Computed values

Task: estimate the RPBE on r2SCAN geometries result for titanium interstitial in amorphous W64B20N16 (relaxed from the largest voids, site-averaged) (remark: not checked against measurements; a learned potential made the glass; the glass settled further at some sites).
Answer: heat of solution relative to bulk Ti -0.79 eV

Q: What does PBEsol on r2SCAN geometries give for a substitutional lanthanum impurity at the silicon site in NiSi2 (space group Fm-3m) (chemical-potential range limited by precipitation of the pure elements or by vacancies forming spontaneously, without other compounds as competing phases) (remark: not checked against measurements)?
A: The solution energy of La under Ni-rich conditions, relative to bulk La is 2.31 eV and the solution energy of La under Si-rich conditions, relative to bulk La is 2.99 eV.

Task: estimate the r2SCAN on r2SCAN+rVV10 geometries result for one Ar atom in amorphous As2Se3 (at one cell's lowest site, centred 2.79 Å from the nearest atom of the undisturbed glass, closest contact Ar to Se 3.57 Å) (remark: not checked against measurements; a learned potential made the glass).
Answer: binding energy of the dissolved species in the host (free gas as zero, negative if bound) 0.05 eV

Q: What does optB86b-vdW on r2SCAN geometries give for a substitutional cadmium impurity at the molybdenum site in MoN (space group Pnma) (chemical-potential range limited by precipitation of the pure elements or by vacancies forming spontaneously, without other compounds as competing phases) (remark: not checked against measurements; the perfect host can distort, which makes this less sure)?
A: The solution energy of Cd under Mo-rich conditions, relative to bulk Cd is 3.33 eV and the solution energy of Cd under N-rich conditions, relative to bulk Cd is 2.26 eV.

Task: estimate the optB86b-vdW on r2SCAN geometries result for a substitutional silicon impurity at the ruthenium site in RuTi (space group Pm-3m) (chemical-potential range limited by precipitation of the pure elements or by vacancies forming spontaneously, without other compounds as competing phases) (remark: not checked against measurements).
Answer: solution energy of Si under Ru-rich conditions, relative to bulk Si 0.87 eV and solution energy of Si under Ti-rich conditions, relative to bulk Si -0.65 eV

Task: estimate the DFT (r2SCAN) result for a substitutional cadmium impurity at the molybdenum site in Mo3Al (space group Pm-3n) (remark: not checked against measurements).
Answer: solution energy of Cd relative to bulk Cd and bulk Mo 2.66 eV

Task: estimate the PBEsol on r2SCAN geometries result for a substitutional hafnium impurity at the niobium site in NbB2 (space group P6/mmm) (remark: not checked against measurements).
Answer: solution energy of Hf relative to bulk Hf and bulk Nb -0.86 eV

Q: What does RPBE on rescaled r2SCAN geometries give for interstitial Br in WC (space group P-6m2) (most stable site, Br taken from HBr with release of H2) (remark: not checked against measurements; the small cell strains the interstitial, raising its energy)?
A: The dissolution energy neglecting zero-point vibrations is 11.37 eV and the solution energy E_sol with r²SCAN ZPE is 11.40 eV.

Q: What does RPBE on r2SCAN geometries give for Os on Ta's site in TaN (space group P-62m) (the lowest of the inequivalent sites, rich limits set by the pure elements or spontaneous vacancies, ignoring other compounds) (remark: not checked against measurements; may not be converged with the cell's size)?
A: The solution energy of Os under Ta-rich conditions, relative to bulk Os is 3.85 eV and the solution energy of Os under N-rich conditions, relative to bulk Os is 1.88 eV.

Task: estimate the DFT (r2SCAN) result for titanium interstitial in amorphous W2C (relaxed from the largest voids, site-averaged) (remark: not checked against measurements; a learned potential made the glass; the glass settled further at some sites; an estimate, as the glass settled further at some sites).
Answer: heat of solution relative to bulk Ti -0.78 eV

Task: estimate the RPBE on r2SCAN geometries result for a gold interstitial in Ni3Si (space group Pm-3m) (remark: not checked against measurements; it pushes an atom of Ni off its site).
Answer: heat of solution of Au from bulk gold 4.18 eV

Task: estimate the RPBE on rescaled r2SCAN geometries result for I trapped at a vacancy of Ti in TiSi2 (space group Cmcm) (I next to 10 Si and 3 Ti, one Si atom moved from its own site to a site of Ti, including the vacancy's formation, I taken from I2 gas, removed Ti referred to the pure element) (remark: not checked against measurements).
Answer: dissolution energy neglecting zero-point vibrations 7.93 eV and solution energy E_sol with r²SCAN ZPE 7.96 eV

Task: estimate the PBEsol on r2SCAN geometries result for a substitutional yttrium impurity at the aluminum site in AuAl2 (space group Fm-3m) (remark: not checked against measurements; may not be converged with the cell's size).
Answer: solution energy of Y relative to bulk Y and bulk Al 0.50 eV

Q: What does optB86b-vdW on r2SCAN geometries give for a substitutional platinum impurity at the aluminum site in Ni2Al3 (space group P-3m1) (most stable of the symmetry-inequivalent sites, chemical-potential limits from the pure elements or the onset of spontaneous vacancies, other compounds neglected) (remark: not checked against measurements)?
A: The solution energy of Pt under Ni-rich conditions, relative to bulk Pt is -0.53 eV and the solution energy of Pt under Al-rich conditions, relative to bulk Pt is 0.50 eV.

Q: What does PBEsol on r2SCAN geometries give for a substitutional iron impurity at the platinum site in PtAl2 (space group Fm-3m) (remark: not checked against measurements)?
A: The solution energy of Fe relative to bulk Fe and bulk Pt is 2.59 eV.

Q: What does r2SCAN+rVV10 on rescaled r2SCAN geometries give for a carbon interstitial in IrO2 (space group P4_2/mnm) (minimum-energy position, for CH4 decomposing to dissolved C and free H2) (remark: not checked against measurements)?
A: The dissolution energy neglecting zero-point vibrations is 5.16 eV and the solution energy E_sol with r²SCAN ZPE is 4.64 eV.

Task: estimate the PBEsol on r2SCAN geometries result for a substitutional iron impurity at the silicon site in NbSi2 (space group P6_222) (remark: not checked against measurements).
Answer: solution energy of Fe relative to bulk Fe and bulk Si 1.76 eV

Task: estimate the PBEsol on rescaled r2SCAN geometries result for F bound to the W vacancy in W2C (space group P-31m) (F coordination: 3 W + 1 C, incl. E_f(V_W) vs. elemental W, F source: HF, H2 released) (remark: not checked against measurements).
Answer: dissolution energy neglecting zero-point vibrations 3.00 eV and solution energy E_sol with r²SCAN ZPE 2.95 eV

Q: What does DD-PBE0 on r2SCAN geometries give for nickel interstitial in amorphous AlN (net charge +1, Fermi energy at midgap, cell average over ground-state sites) (remark: not checked against measurements; a learned potential made the glass)?
A: The E_sol (ref. free Ni atom) is -2.90 eV.

Task: estimate the PBEsol on r2SCAN geometries result for a substitutional zirconium impurity at the silicon site in TaSi2 (space group P6_222) (chemical-potential range limited by precipitation of the pure elements or by vacancies forming spontaneously, without other compounds as competing phases) (remark: not checked against measurements).
Answer: solution energy of Zr under Ta-rich conditions, relative to bulk Zr 1.28 eV and solution energy of Zr under Si-rich conditions, relative to bulk Zr 2.16 eV

Q: What does r2SCAN+rVV10 on r2SCAN geometries give for an extra Rh atom in amorphous ZnSnO3 (charge +3, Fermi level at mid-gap, mean over cells' lowest sites) (remark: not checked against measurements; a learned potential made the glass)?
A: The heat of solution relative to bulk Rh is -0.69 eV and the E_sol (ref. free Rh atom) is -6.48 eV.

Task: estimate the DFT (r2SCAN) result for platinum interstitial in amorphous Ru46W28N26 (relaxed from the largest voids, site-averaged) (remark: not checked against measurements; a learned potential made the glass; an estimate, as the glass settled further at some sites).
Answer: heat of solution relative to bulk Pt 0.49 eV

Task: estimate the PBEsol on r2SCAN geometries result for Sn interstitial in a-SiBCN with 8% H (net charge +2, Fermi energy at midgap, cell average over ground-state sites) (remark: not checked against measurements; the glass is a bond-switching model; the guest binds to a flaw of the glass in some cells; the glass settled further in some cells).
Answer: heat of solution relative to bulk Sn 1.48 eV and E_sol (ref. free Sn atom) -2.09 eV

Task: estimate the RPBE on r2SCAN geometries result for a substitutional rhenium impurity at the zirconium site in ZrC (space group Fm-3m) (chemical-potential range limited by precipitation of the pure elements or by vacancies forming spontaneously, without other compounds as competing phases) (remark: not checked against measurements).
Answer: solution energy of Re under Zr-rich conditions, relative to bulk Re 2.00 eV and solution energy of Re under C-rich conditions, relative to bulk Re 1.12 eV